When C22H28Cl6O2Sn2 (space group P-1, triclinic) is calculated with r2SCAN+rVV10, the Sn 5s electron count per atom (filled states) is 1.1, the centroid of the occupied Sn 5s PDOS (E_VBM = 0) is -8.14 eV, the Sn 5p electron count per atom (filled states) is 1.2, the centroid of the occupied Sn 5p PDOS (E_VBM = 0) is -3.88 eV, the H 1s electron count per atom (filled states) is 0.7 and the centroid of the occupied H 1s PDOS (E_VBM = 0) is -5.39 eV. We ran r2SCAN+U on CsBa2Cr2F11 (space group I4/mmm, tetragonal) and found that its Cs 5p electron count per atom (filled states) is 6.0, its centroid of the occupied Cs 5p PDOS (E_VBM = 0) is -5.88 eV, its Ba 5p electron count per atom (filled states) is 5.9, its centroid of the occupied Ba 5p PDOS (E_VBM = 0) is -10.50 eV, its Cr 3d electron count per atom (filled states) is 3.9 and its centroid of the occupied Cr 3d PDOS (E_VBM = 0) is -1.96 eV.